First-principles data

Sn3ZrS8, two-dimensional (2D) nanosheet, +2.4% equibiaxial in-plane strain by rSCAN → conduction-band effective mass 0.41 mₑ
GeSi3 [Pmn21], +1.5% biaxial strain in (001), no Poisson relaxation by GFN1-xTB (tight binding) (remark: doubtful) → conduction-band effective mass 0.34 mₑ
scandium tantalate (ScTaO4) [Cmc21] by DFT (LDA) (remark: doubtful) → conduction-band effective mass 2.13 mₑ
Al4AsP3 [P-43m] by DFT-PBEsol → conduction-band effective mass 0.29 mₑ
MgGeSSe [R3m] by DFT-PBEsol (remark: doubtful) → conduction-band effective mass 0.28 mₑ
bütschliite CaK2C2O6 by GLLB-SC → conduction-band effective mass 1.66 mₑ
NaAgClBr [P3m1] by DFT-PBE → conduction-band effective mass 0.35 mₑ
Pb2ScKO6 [Amm2], at the lattice parameters of KScTi2O6 by DFT-PBE → conduction-band effective mass 0.23 mₑ
NbScBa2O6 [P4/mmm], under uniaxial strain of +3% in the [110] direction, other dimensions fixed by revTPSS (remark: doubtful) → conduction-band effective mass 0.43 mₑ
Ge2SiN4 [R3m], ε_biax = +0.75% in the (0001) plane by PBE+D3 → conduction-band effective mass 0.37 mₑ
PtTiZrSe6 [R3], at the lattice parameters of ZrSnPtSe6 by rev-vdW-DF2 (remark: doubtful: the gap is so narrow that the bands may be inverted) → conduction-band effective mass 2.16 mₑ
Ga2In4Se5S, two-dimensional (2D) nanosheet, +1.5% equibiaxial in-plane strain by DFT-PBEsol → conduction-band effective mass 0.17 mₑ
InAl3N4 [Pm-3m] by DFT-PBE → conduction-band effective mass 0.36 mₑ
alpha-vanadium pentoxide, -3.6% biaxial strain in (001), no Poisson relaxation by DFT-PBEsol → conduction-band effective mass 3.36 mₑ
YAuOS [P3m1] by DFT-PBEsol (remark: doubtful: the gap is so narrow that the bands may be inverted) → conduction-band effective mass 0.22 mₑ
AlMgSe2I [P2/m] by DFT-PBEsol → conduction-band effective mass 0.16 mₑ
NaLaTi2O6 [P4/mmm] by optB88-vdW → conduction-band effective mass 0.65 mₑ
ZrSc2SrO6 [R32] by DFT-PBEsol → conduction-band effective mass 0.69 mₑ
Si5GeN8 [Cc] by LAK → conduction-band effective mass 0.48 mₑ
Sn2S3Se [Ima2], ε_biax = +1% in the (001) plane by DFT-PBEsol → conduction-band effective mass 0.38 mₑ
GaZnScO4 [R3m] by DFT (LDA) → conduction-band effective mass 0.26 mₑ
Ge3Si7 [Imm2], +3% biaxial strain in (001), no Poisson relaxation by rVV10 → conduction-band effective mass 0.27 mₑ
Ta2O5 [Pmm2], -0.5% uniaxial strain along [001] by DFT (r2SCAN) → conduction-band effective mass 0.58 mₑ
MoWS4 [P-6m2], ε_biax = +1% in the (0001) plane by DFT (LDA) (remark: doubtful) → conduction-band effective mass 0.58 mₑ